DFT results

A loss peak (mostly the Si-H stretch of SiH2 bonded to Cl and Ge) in the infrared difference spectrum (after less before, reacting groups only, field normal to the surface, 20 cm-1 line width) of the step SiH2Cl* → SiH* + HCl(g) (at two bonded surface atoms (Ge-SiH2Cl and Ge-H)) on otherwise H-covered Si(110) (1.3 nm² cell) was studied in r2SCAN+rVV10 (remark: not checked against measurements; this method's intensities are noisy on Si and Ge, and weak ones by twofold or more; the product may have lower forms), where its IR band strength lost per cell, taken as that of one line with the same peak amplitude equals 4.3 km/mol.